dimerized Si(100) (2×1) with a monolayer of F, one on each dimer atom, surface Si atom (bonded to F and 2 Si, and to C of the adsorbate; 1.4 Å below the adsorbate-free surface's top heavy atom; one of 2 alike) beside reacted C2H4 (inserted into a surface Si-Si bond), adsorbate coverage of 0.85 per nm²
functional: PBEsol ΔSCF on r²SCAN+rVV10 geometries
remark: other products may be lower
Si 2p3/2 binding energy (referenced to the vacuum level of the adsorbate-free surface, calibrated to one measured line): 106.80 eV
ΔBE(Si 2p3/2) vs. the substrate peak: 1.16 eV

pristine β-Si3N4(10-10), surface Si atom (bonded to 3 N, and to O of the adsorbate; 0.3 Å above the adsorbate-free surface's top heavy atom; one of 2 alike) beside reacted acetic acid (split into C2H3O2 (on Si) and H (on N)), adsorbate coverage of 0.76 per nm²
functional: PBEsol ΔSCF on r²SCAN+rVV10 geometries
remark: its lab check passed, but had no case like this; other products may be lower
Si 2p3/2 binding energy (referenced to the vacuum level of the adsorbate-free surface, calibrated to one measured line): 108.22 eV
ΔBE(Si 2p3/2) vs. the substrate peak: 0.95 eV

pristine Si0.5Ge0.5(100) with buckled dimers in a p(2×2) arrangement, surface Si atom (bonded to 3 Ge, and to O of the adsorbate; 0.6 Å below the adsorbate-free surface's top heavy atom) beside intact adsorbed CO2, adsorbate coverage of 0.82 per nm²
functional: PBEsol ΔSCF on r²SCAN+rVV10 geometries
remark: one random arrangement of the alloy
Si 2p3/2 binding energy (referenced to the vacuum level of the adsorbate-free surface, calibrated to one measured line): 104.71 eV
ΔBE(Si 2p3/2) vs. the substrate peak: 0.41 eV

(101) surface of α-cristobalite SiO2 bearing 2.4 trimethylsiloxy and 2.4 OH groups per square nanometer, surface Si atom (bonded to O and 2 C, and to F of the adsorbate; 1.4 Å below the adsorbate-free surface's top heavy atom) beside reacted SF4 (split into CH3F3S (with CH3 from the slab, with no bond to the surface) and F (on Si)), adsorbate coverage of 0.61 per nm²
functional: PBEsol ΔSCF on r²SCAN+rVV10 geometries
remark: its lab check passed, but had no case like this; one of several forms of this termination; other products may be lower
Si 2p3/2 binding energy (referenced to the vacuum level of the adsorbate-free surface, calibrated to one measured line): 106.67 eV
ΔBE(Si 2p3/2) vs. the substrate peak: -0.92 eV